Calculated properties

crystal	symmetry	case	functional	magnetic moment per atom [μB/atom]
Pd$_3$Fe$_2$	Cmcm	parallel (FM) spin order	LDA	1.3